Computed values

| crystal | space group | system | functional | remark | result |
|---|---|---|---|---|---|
| SiClI2(a) → SiClI(a) + I(a) on the Si-terminated (112) face of the tetragonal polymorph of WSi2 | - | - | rev-vdW-DF2 | - | d_TS(Si-I), breaking bond 3.06 angstrom; imaginary frequency of the transition state (magnitude, rigid slab) 29 cm⁻¹; q_ads(TS), net Bader charge -0.46 e; E_ZPE(TS) − E_ZPE(IS) -0.02 eV |
| reaction Ru(dmbd)(CO)3* → Ru(dmbd)(CO)2* + CO* on Ru(0001) precovered with 7.5 O per nm² | - | 1.59 nm² cell, dmbd: 2,3-dimethylbutadiene | optB88-vdW//rev-vdW-DF2 | the same calculation in rev-vdW-DF2 missed its lab check on clean surfaces' barriers; an adsorbed state may be short-lived | reaction barrier measured from the adsorbed reactant 0.25 eV |
| amorphous SiO2 with 4.1×10¹⁴ OH/cm² | - | inhibitor layer of (dimethylamino)dimethyl(3,3,3-trifluoropropyl)silane (bound by SiMe2(C2H4CF3)(NMe2) + H* → SiC5H10F3* + C2H7N), simulation cell cross-section 1.45 nm² | HSE06-D3(BJ)//r²SCAN+rVV10 | r2SCAN+rVV10 missed its lab check on layers' densities and losses; one patch of a glass that a learned potential made; the slab has a lower form | saturated surface coverage, with filling stopped when sites run out or the energy gain per further molecule is more than 0.5 eV below that of the first 2.1 molecules per nm² |
| clean TiN(100) | - | reaction Ru(PhEt)(Et-chd) → Ru(PhEt)* + Et-chd* (Ru(PhEt)(Et-chd) = (1-ethyl-1,4-cyclohexadiene)(ethylbenzene)ruthenium) at a full inhibitor layer of butanethiol (bound by BuSH → C4H9S* + ½ H2; 5.6 per nm²), less one molecule per cell,, simulation cell cross-section 1.78 nm² | rev-vdW-DF2//r²SCAN+rVV10 | not checked against measurements; a structure isn't fully relaxed; from a constrained structure, not a true saddle; the reference layer relaxed to a lower form | transition-state energy relative to the separated reactants 4.40 eV; activation energy E_a referenced to the adsorbed state 4.97 eV; change in transition-state energy on inhibition, inhibited minus uninhibited, most favourable site on each surface 4.01 eV |
| clean Si(111)-2×2 with adatoms | - | band of the antisymmetric Si-H stretch of SiH2 bonded to Cl and Si (one mode per cell) at the reacting site after the step SiH2Cl2(g) → SiH2Cl* + Cl* (at an adatom and the nearest rest atom (bare Si and bare Si)), supercell cross-section 1.5 nm² | r²SCAN+rVV10 | the product may have lower forms | mean bond length ⟨r⟩ of the stretching bonds 1.483 angstrom; Cartesian interatomic force constant along the bond 16.8 eV/Å² |
| clean Ge-terminated Si(001)-(2×1) | - | reaction P (adatom) + Ge (top layer) → P (top layer) + Ge (adatom) (incorporation of an adatom), periodic surface cell, 2.36 nm² | RPBE//r²SCAN+rVV10 | not checked against measurements | energy change on incorporation (negative if favorable) -0.56 eV |
| an O vacancy in a stack of amorphous HfO2 between Pt(111) electrodes | - | 7.9 Å from the electrode's outer plane at interface 2, in the amorphous HfO2, at a site bonded to 3 Hf, 9.9×10¹³ per cm² | HSE06 | one site in one model; includes a wider rearrangement of the stack; a lone defect's would differ; run without spin; not checked against measurements | E_form (E_F = electrode Fermi level, μ referenced to molecular O2) 3.40 eV; energy to transfer this site's O into an inner interstitial site of the electrode (negative if energetically favourable) 4.36 eV; relocation energy of oxygen from this site to the nearest interface (negative if favorable) 2.21 eV |
| the gas-phase reaction Sn(iPr)(NMe2)3 + NH3 → Sn(iPr)(NH2)(NMe2)2 + HNMe2 | - | - | transition-state theory on ωB97M-V//PBE0-D3(BJ) | not checked against measurements; the barrier from the reactants' complex may be much higher | log10(k_obs/s⁻¹) under pseudo-first-order conditions, 100 Pa co-reactant, 200 °C -3.7; log10(k_obs/s⁻¹) under pseudo-first-order conditions, 100 Pa co-reactant, 300 °C -2.6; log10(k_obs/s⁻¹) under pseudo-first-order conditions, 100 Pa co-reactant, 400 °C -1.8 |
| ε-TaN | P-62m, no. 189 | structure optimized with r2SCAN | LAK | - | Sharvin conductance per unit area through the (0001) plane 0.163 ×10¹⁵ S/m²; Sharvin conductance per unit area through the (10-10) plane 0.187 ×10¹⁵ S/m²; Sharvin conductance per unit area through the (11-20) plane 0.195 ×10¹⁵ S/m²; Sharvin conductance per unit area through the (10-11) plane 0.189 ×10¹⁵ S/m² |
| hydroxylated hexagonal La2O3(0001), with 10.0 OH per nm² | - | band of the bend of OH bonded to three La (mixed with the skeletal bend at OH bonded to three La; antisymmetric La-O stretch of OH bonded to three La; the 6th highest in wavenumber of 6 such; 10 modes per cell), 1.2 nm² cell | r²SCAN+rVV10 | one of several forms of this termination; less sure, as it couples to atoms that were held | relative weight of the specified vibration in the band 68 % |
| aqueous cleavage of the B-O bond of [B(OH)2F-OSiH3]⁻ (a cluster model of borosilicate glass) by water (helped by H3PO4) | - | reactants plus 3 explicit H2O, etchant conc. 1 M, dissociative mechanism | ωB97M-V/C-PCM//B3LYP-D4 | this method missed its lab check | reactant-complex free energy at 25 °C, referenced to the free reactants -7.8 kJ/mol; Gibbs energy of the first transition state relative to the separated reactants (B-O breaks, 25 °C) 15.9 kJ/mol; ΔG of INT relative to isolated reactants at 25 °C (bond broken, vacated site empty) -12.0 kJ/mol; relative free energy of TS2 at 25 °C (B-O bond formation, separated reactants taken as zero) 15.1 kJ/mol; G_rel of the product complex (25 °C, reference: infinitely separated reactants) 5.4 kJ/mol |
| gaseous dimethyl disulfide (Me2S2) | - | S atom (bonded to C and S; one of 2 alike), isolated molecule | RPBE ΔSCF on r²SCAN+rVV10 geometries | - | S 2p3/2 XPS binding energy on the vacuum scale with single-line experimental calibration 169.19 eV; ΔBE(S 2p3/2) vs. gas-phase H2S (reference S bonded to 2 H) -1.01 eV |
| the reaction MoF2* → MoF* + F* on Mo(110) | - | - | rev-vdW-DF2 | this method missed its lab check | reaction barrier measured from the adsorbed reactant 0.93 eV |
| bare Cu(111) surface | - | (cyclopentadienyl)tris(dimethylamido)hafnium adsorbed on a full inhibitor layer of 1,3-dimethylimidazol-2-ylidene (bound by IMe → C5H7N2* + ½ H2; 3.4 per nm²), simulation cell cross-section 1.48 nm² | r²SCAN+rVV10 | - | nearest molecule-to-inhibitor H-H distance 2.18 angstrom; precursor Hf height above the top non-hydrogen atom of the undisturbed layer 3.1 angstrom; q_Bader of the adsorbed molecule -0.01 e |
| α-Al2O3 | - | C–vacancy defect pair (C_Al–V_O), charge 0, spin 1/2, about C1 symmetry, nucleus: Al with 5 O at 1.85 to 2.00 Å and 1 C at 2.23 Å, 2.23 Å from the atom with the most spin | DD-PBE0 on HSE06 geometries | this charge is never the stable one | local spin population from Voronoi analysis 0.041 electrons |
| Ruddlesden-Popper Sr3Ti2O7 supercell (2 f.u.) containing 1 Al and 1 Nb on the Ti sublattice | - | lowest arrangement found, stress-free, space group Amm2, the ideal Ruddlesden-Popper cell's axes a ≤ b | PBEsol on r²SCAN+rVV10 geometries | not checked against measurements | average Born effective charge of Sr along the a axis 2.45 e; mean Born effective charge Z*_bb of Sr 2.45 e; average Born effective charge of Sr along the c axis 2.66 e; average Born effective charge of Ti along the a axis 7.07 e; mean Born effective charge Z*_bb of Ti 7.07 e; average Born effective charge of Ti along the c axis 5.18 e |
| (Zn, Ge)-codoped w-AlN with Zn on 4.17% and Ge on 4.17% of cation sites | - | cell and ions relaxed to zero stress, one Al44Zn2Ge2N48 SQS cell, single ferroelectric domain | r²SCAN+rVV10 | not checked against measurements | piezoelectric coefficient e33 1.43 C/m²; piezoelectric coefficient e31 -0.58 C/m²; piezoelectric coefficient e15 -0.32 C/m²; piezoelectric stress constant e31,f of a clamped thin film -0.97 C/m² |
| Br + Sb system (two neutral atoms in free space) | - | lowest-lying state found, rV(r)/(Z_1Z_2) in atomic units | scalar-relativistic r²SCAN | not checked against measurements | screening function φ(2.2 Å) -0.000183; screening function φ(2.4 Å) -0.000266 |
| substrate-free MoS2 monolayer with sulfur vacancies on 1/16 of its top-face S sites and adsorbed HF | - | molecularly adsorbed at 0.72 per nm² | RPBE-D3//r²SCAN+rVV10 | not checked against measurements | ΔE_ads (negative means binding) -0.24 eV |
| SiC | F-43m | in tension along [100], other stresses relaxed | r2SCAN | - | volumetric strain at a tensile strain of 30% 26.0 %; volumetric strain at a tensile strain of 32.5% 29.2 %; volumetric strain at a tensile strain of 35% 31.7 %; volumetric strain at a tensile strain of 37.5% 34.7 %; volumetric strain at a tensile strain of 40% 36.1 % |
| (-111) face of β-ZrF4 | - | reaction Zr(C2H5)2* + 2 F* → Zr vacancy + ZrF2(C2H5)2(g) at a top Zr atom (originally bonded to 6 F), 1.80 nm^2 surface supercell | rev-vdW-DF2//r²SCAN+rVV10 | not checked against measurements | ΔE_des of the etch product 1.70 eV |
| bare W(110) surface | - | reaction [C2H3O2]* + Hf(NO3)4 → NO3* + [C2H3O2]Hf(NO3)3* at a full inhibitor layer of acetic acid (bound by AcOH → C2H3O2* + ½ H2; 7.4 per nm²), simulation cell cross-section 1.48 nm² | r²SCAN+rVV10 | not checked against measurements; from a constrained structure, not a true saddle | transition-state energy relative to the separated reactants 3.35 eV |
| free-standing (001) slab of monoclinic (P21/c) HfO2 with 6 cation layers | - | 2×1 cell, bare, doped with 1 Ti for Hf per 53 Å² cell, dopants in the middle layers | r²SCAN+rVV10 | not checked against measurements | ⟨ECoN⟩ of Ti 5.2; mean titanium bond length ⟨d⟩ 1.969 angstrom; mean QTAIM charge of Ti 2.34 e; mean change in the vectors of bonds distant from the dopant sites 0.01 angstrom |
| gaseous GeHI | - | name: iodogermylene | ωB97M-V//ωB97X-D3(BJ) | - | spin multiplicity of the ground state 1 |